First-principles data

[HSE12] FeAlGe (iron aluminum germanide) (space group P4_2/mmc, #131): B_0 = 165 GPa
[PET-MAD-S 1.6 (machine-learned potential)] Ti4Mo3 intermetallic (space group Cm, #8): B_0 = 146 GPa
[PET-OMat-S (machine-learned potential)] HfZr2PdNiCuAl3 (space group Pm): B_0 = 125 GPa
[MACE-MPA-0 (machine-learned potential)] TiMo5Al2 intermetallic (space group P-4m2, #115): B_0 = 231 GPa
[DFT-PBEsol] Y3Lu3Ru4Ni2 intermetallic (space group I4/mmm, #139): B_0 = 120 GPa
[DFT-PBEsol] TiVRuSn intermetallic (space group F-43m, #216): B_0 = 180 GPa
[PET-OMat-S (machine-learned potential)] Ag2Cd2Ga2TeSe5 (space group P1, #1): B_0 = 44 GPa
[PET-OMAD-S (machine-learned potential)] Hf4GaAsN2 (space group P-6m2, #187): B_0 = 160 GPa
[DFT-PBEsol] CoCu intermetallic (space group R-3m, #166): B_0 = 202 GPa
[DFT-PBEsol] Mg8Pt2Bi3 (space group Cmmm): B_0 = 48 GPa
[PET-MAD-S 1.6 (machine-learned potential)] BaMg2AgZn intermetallic (space group I4mm, #107): B_0 = 37 GPa
[PET-MAD-S 1.6 (machine-learned potential)] Rb4In4Po3Te (space group Cm, #8): B_0 = 19 GPa